First-principles data

Crystal & Symmetry & System & Method & Remark & Result \\
\hline
scandium carbonate & R-3c & boron-for-carbon substitution & r²SCAN, against HSE06's band edges & - & acceptor ionization energy 1.81 eV; ionisation energy of the defect's deepest level with respect to the closer band edge 1.81 eV \\
Ruddlesden-Popper strontium orthostannate & I4/mmm & potassium-for-strontium substitution & r²SCAN, against HSE06's band edges & - & acceptor ionization energy 1.10 eV; ionisation energy of the defect's deepest level with respect to the closer band edge 1.10 eV \\
InAl₂AsP₂ & Cmc2₁ & silicon-for-phosphorus substitution & r²SCAN+rVV10, against HSE06's band edges & - & acceptor ionization energy 0.26 eV; ionisation energy of the defect's deepest level with respect to the closer band edge 0.26 eV; acceptor-related photoluminescence band maximum ħω_max 1.87 eV; classical capture barrier 5.40 eV \\
Zn₃BeS₄ & Pmn2₁ & phosphorus-for-sulfur substitution & r²SCAN+rVV10, against HSE06's band edges & - & acceptor ionization energy 1.17 eV; ionisation energy of the defect's deepest level with respect to the closer band edge 1.17 eV; acceptor-related photoluminescence band maximum ħω_max 2.53 eV; classical capture barrier 4.14 eV \\
InAlS3 & P61 & Be on Al's site & r²SCAN, against HSE06's band edges & - & acceptor ionization energy 0.93 eV; ionisation energy of the defect's deepest level with respect to the closer band edge 0.93 eV; acceptor-related photoluminescence band maximum ħω_max 1.24 eV; classical capture barrier 0.60 eV \\
Zn₃BeAlAsS₄ & P1 & phosphorus-for-sulfur substitution & r²SCAN, against HSE06's band edges & - & acceptor ionization energy 0.86 eV; ionisation energy of the defect's deepest level with respect to the closer band edge 0.86 eV; acceptor-related photoluminescence band maximum ħω_max 2.23 eV; classical capture barrier 3.99 eV \\
CdBeS₂ & I-42d & phosphorus-for-sulfur substitution & r²SCAN+rVV10, against HSE06's band edges & - & acceptor ionization energy 1.32 eV; ionisation energy of the defect's deepest level with respect to the closer band edge 1.32 eV; acceptor-related photoluminescence band maximum ħω_max 1.87 eV; classical capture barrier 2.35 eV \\
Cs2Mg3Te4 & Ibam & Na on Mg's site & r²SCAN+rVV10, against HSE06's band edges & - & acceptor ionization energy 0.82 eV; ionisation energy of the defect's deepest level with respect to the closer band edge 0.82 eV; peak emission energy Eem of the defect 1.83 eV; classical capture barrier 1.12 eV \\
Cs8Zn11GeS16 & P1 & Li on Zn's site & r²SCAN, against HSE06's band edges & - & acceptor ionization energy 1.24 eV; ionisation energy of the defect's deepest level with respect to the closer band edge 1.24 eV \\
Mg₂Al₂S₅ & P-3m1 & iron-for-aluminum substitution & r²SCAN+rVV10, against HSE06's band edges & - & acceptor ionization energy 1.13 eV; ionisation energy of the defect's deepest level with respect to the closer band edge 1.13 eV \\
scandium molybdate & Ia-3d & interstitial hydrogen & r²SCAN, against HSE06's band edges & - & acceptor ionization energy 4.78 eV; formation energy of H_i⁺ at the VBM relative to H₂ gas -2.62 eV \\
ZnGaPS & Pca21 & Cu on Zn's site & r²SCAN, against HSE06's band edges & - & acceptor ionization energy 0.87 eV; ionisation energy of the defect's deepest level with respect to the closer band edge 0.87 eV \\
K2PdSi5S12 & I4/mcm & P on S's site & r²SCAN, against HSE06's band edges & - & acceptor ionization energy 1.30 eV; ionisation energy of the defect's deepest level with respect to the closer band edge 1.30 eV \\
tantalum pentoxide & C2/m & zirconium-for-tantalum substitution & r²SCAN, against HSE06's band edges & - & acceptor ionization energy 0.77 eV; ionisation energy of the defect's deepest level with respect to the closer band edge 0.77 eV \\
MgSn₂WO₆ & R3 & indium-for-tin substitution & r²SCAN+rVV10, against HSE06's band edges & relaxed again to a c axis 12% shorter than its try's & acceptor ionization energy 0.43 eV; ionisation energy of the defect's deepest level with respect to the closer band edge 0.43 eV \\
ordered AlAs₀.₂P₀.₈ & Cmc2₁ & silicon-for-phosphorus substitution & r²SCAN+rVV10, against HSE06's band edges & - & acceptor ionization energy 0.68 eV; ionisation energy of the defect's deepest level with respect to the closer band edge 0.68 eV; acceptor-related photoluminescence band maximum ħω_max 1.72 eV; classical capture barrier 3.68 eV \\
silver trifluoride & C2/c & fluorine vacancy & r²SCAN, against HSE06's band edges & - & acceptor ionization energy 1.39 eV; ionisation energy of the defect's deepest level with respect to the closer band edge 0.32 eV \\
ZnAlON & Pca2₁ & beryllium-for-aluminum substitution & r²SCAN, against HSE06's band edges & - & acceptor ionization energy 1.37 eV; ionisation energy of the defect's deepest level with respect to the closer band edge 1.37 eV \\
wurtzite boron arsenide & P6₃mc & beryllium-for-boron substitution & a hydrogen-like model (on r²SCAN's band mass) & a hydrogen-like estimate & acceptor ionization energy 0.06 eV; ionisation energy of the defect's deepest level with respect to the closer band edge 0.06 eV \\
GeSi₁₄C₁₅ & Cm & boron-for-carbon substitution & r²SCAN+rVV10, against HSE06's band edges & - & acceptor ionization energy 0.82 eV; ionisation energy of the defect's deepest level with respect to the closer band edge 0.82 eV; acceptor-related photoluminescence band maximum ħω_max 1.80 eV; classical capture barrier 3.77 eV \\
Y4O4TeF2 & R-3m & interstitial H & a hydrogen-like model (on r²SCAN's band mass) & a hydrogen-like estimate & acceptor ionization energy 0.04 eV; ionisation energy of the defect's deepest level with respect to the closer band edge 0.04 eV \\
CdCN2 & R-3m & interstitial Cl & r²SCAN, against HSE06's band edges & - & acceptor ionization energy 1.11 eV; ionisation energy of the defect's deepest level with respect to the closer band edge 1.11 eV \\
GeS2 & I-42d & Ga on Ge's site & r²SCAN, against HSE06's band edges & - & acceptor ionization energy 2.21 eV; ionisation energy of the defect's deepest level with respect to the closer band edge 1.85 eV \\
Mg3B2N4 & Ccce & Li on Mg's site & r²SCAN, against HSE06's band edges & - & acceptor ionization energy 1.45 eV; ionisation energy of the defect's deepest level with respect to the closer band edge 1.45 eV \\